DFT results

According to transition-state theory on optB88-vdW//r2SCAN+rVV10, the reaction Hhfac → hfac* + H* (by O-H scission, opening one of the surface's Si-N bonds; Hhfac = hexafluoroacetylacetone (enol)) on amorphous Si3N4 with 4.3×10¹⁴ cm⁻² NH2 and 4.3×10¹⁴ cm⁻² NH (lateral cell area 1.16 nm², under 10 Pa of gas) (remark: r2SCAN+rVV10 missed its lab check on sticking probabilities; its edge-sharing tetrahedra may be unusually reactive; one patch of a glass that a learned potential made; the product can fall back, so it assumes a further step that takes 1 s; the slab has a lower form; with estimated vibrations) has a log10(net TOF / s⁻¹) at 150 °C, without competing reactions of -3.4, a log10(net TOF / s⁻¹) at 250 °C, without competing reactions of -5.4, a log10(net TOF / s⁻¹) at 350 °C, without competing reactions of -6.7 and a log10(net TOF / s⁻¹) at 450 °C, without competing reactions of -7.7. According to transition-state theory on rev-vdW-DF2//r2SCAN+rVV10, the reaction O-H* + HfCl4 → O-HfCl3* + HCl at a full inhibitor layer of CF3COOH (bound by CF3COOH + OH* → C2O2F3* + H2O; 3.4 per nm²) on a-SiO2 with an OH site density of 4.1 sites/nm² (lateral cell area 1.45 nm², under 10 Pa of gas) (remark: not checked against measurements; one patch of a glass that a learned potential made; the slab has a lower form; with estimated vibrations) has a log10(net TOF / s⁻¹) at 150 °C, without competing reactions of -10.6, a log10(net TOF / s⁻¹) at 250 °C, without competing reactions of -8.7 and a log10(net TOF / s⁻¹) at 350 °C, without competing reactions of -7.5. At the transition-state theory on HSE06-D3(BJ)//r2SCAN+rVV10 level, the reaction MoO2Cl2 → MoO2Cl* + Cl* at a full inhibitor layer of acetylacetone (enol) (bound by Hacac + OH* → C5H7O2* + H2O; 3.3 per nm²), less one molecule per cell, on a-HfO2 with an OH site density of 6.7 sites/nm² (lateral cell area 1.19 nm², under 10 Pa of gas) (remark: not checked against measurements; from a constrained structure, not a true saddle; one patch of a glass that a learned potential made; the product can fall back, so it assumes a further step that takes 1 s; the top may be a constrained point on the way into the layer; with estimated vibrations) shows a log10(net TOF / s⁻¹) at 250 °C, without competing reactions of -1.5, a log10(net TOF / s⁻¹) at 400 °C, without competing reactions of -3.2 and a log10(net TOF / s⁻¹) at 550 °C, without competing reactions of -5.1. According to transition-state theory on rev-vdW-DF2//r2SCAN+rVV10, the reaction HBpin → C6H12BO2* + H* (by C-H scission; HBpin = pinacolborane) on bare W(110) (1.13 nm² cell, gas at 10 Pa) (remark: this method missed its lab check on sticking probabilities; with estimated vibrations) has a log10(net TOF / s⁻¹) at 150 °C, without competing reactions of 4.4, a log10(net TOF / s⁻¹) at 250 °C, without competing reactions of 4.3, a log10(net TOF / s⁻¹) at 350 °C, without competing reactions of 4.3 and a log10(net TOF / s⁻¹) at 450 °C, without competing reactions of 4.2. According to transition-state theory on rev-vdW-DF2//r2SCAN+rVV10, the reaction MoO2Cl2 → MoO2Cl* + Cl* at a full inhibitor layer of acetic acid (bound by AcOH → C2H3O2* + ½ H2; 7.6 per nm²), less one molecule per cell, on bare Ru(0001) surface (lateral cell area 1.57 nm², under 10 Pa of gas) (remark: not checked against measurements; from a constrained structure, not a true saddle; the adsorbed precursor is ionized, so this holds only at about one per cell; the product can fall back, so it assumes a further step that takes 1 s; the top may be a constrained point on the way into the layer; with estimated vibrations) has a log10(net TOF / s⁻¹) at 250 °C, without competing reactions of -11.1, a log10(net TOF / s⁻¹) at 400 °C, without competing reactions of -11.7 and a log10(net TOF / s⁻¹) at 550 °C, without competing reactions of -12.0. According to transition-state theory on optB88-vdW//r2SCAN+rVV10, the reaction MeSO3H → CH3O3S* + H* (by C-H scission; MeSO3H = methanesulfonic acid) on bare Cu(111) surface (lateral cell area 0.88 nm², under 10 Pa of gas) (remark: r2SCAN+rVV10 missed its lab check on sticking probabilities; assumes that the H is carried off; with estimated vibrations) has a log10(net TOF / s⁻¹) at 150 °C, without competing reactions of -10.7, a log10(net TOF / s⁻¹) at 250 °C, without competing reactions of -8.7, a log10(net TOF / s⁻¹) at 350 °C, without competing reactions of -7.2 and a log10(net TOF / s⁻¹) at 450 °C, without competing reactions of -6.1. According to transition-state theory on rev-vdW-DF2//r2SCAN+rVV10, the reaction Hf(NEtMe)4 → Hf(NEtMe)3* + NEtMe* (Hf(NEtMe)4 = tetrakis(ethylmethylamido)hafnium) on bare Mo(110) (1.12 nm² cell, gas at 10 Pa) (remark: this method missed its lab check on sticking probabilities; an unconfirmed saddle; crowded by its periodic images; the product can fall back, so it assumes a further step that takes 1 s; with estimated vibrations) has a log10(net TOF / s⁻¹) at 150 °C, without competing reactions of -0.8, a log10(net TOF / s⁻¹) at 250 °C, without competing reactions of -0.8, a log10(net TOF / s⁻¹) at 350 °C, without competing reactions of -0.7 and a log10(net TOF / s⁻¹) at 450 °C, without competing reactions of -0.7. At the transition-state theory on optB88-vdW//r2SCAN+rVV10 level, the reaction [C2H3O2]* + HfCl4 → Cl* + [C2H3O2]HfCl3* at a full inhibitor layer of acetic acid (bound by AcOH + OH* → C2H3O2* + H2O; 5.7 per nm²), less one molecule per cell, on wurtzite-structure (B4) CoO(0001) with 5.7 bridging OH per nm², standing in for the native oxide of cobalt (lateral cell area 1.40 nm², under 10 Pa of gas) (remark: not checked against measurements; from a constrained structure, not a true saddle; other bonds change too; the constraint may raise the top; the product can fall back, so it assumes a further step that takes 1 s; this method nearly closes the oxide's gap; with estimated vibrations) shows a log10(net TOF / s⁻¹) at 150 °C, without competing reactions of -10.3, a log10(net TOF / s⁻¹) at 250 °C, without competing reactions of -5.9 and a log10(net TOF / s⁻¹) at 350 °C, without competing reactions of -3.6. According to transition-state theory on optB88-vdW//r2SCAN+rVV10, the reaction O-H* + HfCl4 → O-HfCl3* + HCl at a full inhibitor layer of aniline (bound by aniline + OH* → C6H6N* + H2O; 2.7 per nm²) on amorphous MoO3 surface bearing 4.1 OH groups per square nanometer, a model of the native oxide on Mo metal (lateral cell area 1.46 nm², under 10 Pa of gas) (remark: not checked against measurements; a structure isn't fully relaxed; from a constrained structure, not a true saddle; one patch of a glass that a learned potential made; with estimated vibrations) has a log10(net TOF / s⁻¹) at 150 °C, without competing reactions of 4.2, a log10(net TOF / s⁻¹) at 250 °C, without competing reactions of 4.1 and a log10(net TOF / s⁻¹) at 350 °C, without competing reactions of 4.1. According to transition-state theory on r2SCAN+rVV10, the reaction HfCpCl3 → Hf(C5H5)Cl2* + Cl* (with one of the surface's OH pulled off it and onto the Hf in the product's settled form; HfCpCl3 = trichloro(cyclopentadienyl)hafnium) on a-Al2O3 with an OH site density of 7.2 sites/nm² (lateral cell area 1.11 nm², under 10 Pa of gas) (remark: this method missed its lab check on sticking probabilities; includes a surface proton's move; one patch of a glass that a learned potential made; other bonds change too; the product can fall back, so it assumes a further step that takes 1 s; the saddle may be that of another motion; the slab has a lower form) has a log10(net TOF / s⁻¹) at 150 °C, without competing reactions of -5.1, a log10(net TOF / s⁻¹) at 250 °C, without competing reactions of -4.1, a log10(net TOF / s⁻¹) at 350 °C, without competing reactions of -4.3 and a log10(net TOF / s⁻¹) at 450 °C, without competing reactions of -5.8.